PhEt adsorbed on Ru(0001), PhEt: ethylbenzene
functional: detailed balance with unit sticking on r2SCAN+rVV10//rev-vdW-DF2
remark: the same calculation in rev-vdW-DF2 missed its lab check on binding energies
log10 of the desorption rate constant in s⁻¹ (200 °C): -14.4
log10 of the desorption rate constant in s⁻¹ (300 °C): -8.7
log10 of the desorption rate constant in s⁻¹ (400 °C): -4.8

Hhfac adsorbed on Rh(111), Hhfac: hexafluoroacetylacetone (enol)
functional: detailed balance with unit sticking on optB88-vdW//rev-vdW-DF2
remark: the same calculation in rev-vdW-DF2 missed its lab check on binding energies
log10 of the desorption rate constant in s⁻¹ (200 °C): -1.3
log10 of the desorption rate constant in s⁻¹ (300 °C): 2.3
log10 of the desorption rate constant in s⁻¹ (400 °C): 4.7